Simulation summary

Crystal & Space group & System & Theory & Result \\
\hline
Cd$_{3}$Se$_{2}$Te & Cmc2$_{1}$ & uniaxially strained by -1.2% along [100] & PET-OMAD-S+D3(BJ) (machine-learned potential) & frequency of the lowest Γ-point optical mode (negative values denote imaginary frequencies) 25.50 cm^-1 \\
NbS2 & P-3m1 & - & GFN1-xTB (tight binding) & frequency of the lowest Γ-point optical mode (negative values denote imaginary frequencies) 136.7 cm^-1 \\
ordered NbGe$_{0.5}$Sn$_{0.5}$ & P$\bar{6}$m2 & - & PBE & frequency of the lowest Γ-point optical mode (negative values denote imaginary frequencies) 91.26 cm^-1 \\
AuGaSe$_{2}$ & P3m1 & - & MACE-MPA-0 (machine-learned potential) & frequency of the lowest Γ-point optical mode (negative values denote imaginary frequencies) 26.42 cm^-1 \\
orthorhombic ruthenium diboride & - & (001) plane strained biaxially by +1.6% & MACE-MPA-0 (machine-learned potential) & frequency of the lowest Γ-point optical mode (negative values denote imaginary frequencies) 139.2 cm^-1 \\
SnSi$_{2}$Ge$_{3}$ & I$\bar{4}$m2 & - & PBEsol & frequency of the lowest Γ-point optical mode (negative values denote imaginary frequencies) 60.04 cm^-1 \\
ZrVCSi & R3m & - & PET-OMat-S (machine-learned potential) & frequency of the lowest Γ-point optical mode (negative values denote imaginary frequencies) 160.4 cm^-1 \\
HfVN2 & P-6m2 & - & PET-OMat-S (machine-learned potential) & frequency of the lowest Γ-point optical mode (negative values denote imaginary frequencies) 174.8 cm^-1 \\
half-Heusler ZrCoBi & - & uniaxially strained by -0.75% along [110] & PET-OMAD-S (machine-learned potential) & frequency of the lowest Γ-point optical mode (negative values denote imaginary frequencies) 177.7 cm^-1 \\
Pb2SSe & R-3m & at 0.5 GPa & PBE & frequency of the lowest Γ-point optical mode (negative values denote imaginary frequencies) 56.40 cm^-1 \\
OsRu$_{3}$As$_{8}$ & C2/m & - & PBEsol & frequency of the lowest Γ-point optical mode (negative values denote imaginary frequencies) 87.02 cm^-1 \\
TiTaSi$_{2}$ & P$\bar{6}$m2 & - & PBEsol & frequency of the lowest Γ-point optical mode (negative values denote imaginary frequencies) 135.1 cm^-1 \\
Al$_{2}$CS & R3m & (0001) plane strained biaxially by -2% & PBE & frequency of the lowest Γ-point optical mode (negative values denote imaginary frequencies) 143.7 cm^-1; relative permittivity ε$_{r}$ (electronic contribution, averaged over directions) 7.009; long-wavelength refractive index n$_{∞}$ averaged over polarisation directions 2.647 \\
ordered Mg$_{0.5}$Cd$_{0.5}$Te & P3m1 & - & PBEsol & frequency of the lowest Γ-point optical mode (negative values denote imaginary frequencies) 31.49 cm^-1 \\
NbZrO$_{4}$ & P$\bar{4}$m2 & - & MACE-MPA-0 (machine-learned potential) & frequency of the lowest Γ-point optical mode (negative values denote imaginary frequencies) 39.59 cm^-1 \\
Cd$_{2}$HgS$_{3}$ & I$\bar{4}$m2 & (001) plane strained biaxially by +1% & PET-OMat-S+D3(BJ) (machine-learned potential) & frequency of the lowest Γ-point optical mode (negative values denote imaginary frequencies) 33.77 cm^-1 \\